First-principles data

[r2SCAN on HSE06 geometries] B4 ZnO, Ag-N pair (Ag_Zn–N_O), charge +2, spin 1, about Cs symmetry, nucleus: O with 3 Zn at 1.92 to 1.94 Å and 1 Ag at 2.25 Å, 3.24 Å from the atom with the most spin, mean of 2 alike (remark: in a test radical the isotropic part was over 25% off the all-electron value): Fermi contact hyperfine coupling a_iso of ¹⁷O = -8.94 MHz, anisotropic part b of the ¹⁷O hyperfine interaction (A∥ = a_iso + 2b) = -3.53 MHz
[rev-vdW-DF2] dissociation of adsorbed CCHCHCHCC into adsorbed CCCHCHCC and H on Ir(100) (remark: this method missed its lab check): barrier height from the adsorbed reactant to the transition state = 0.49 eV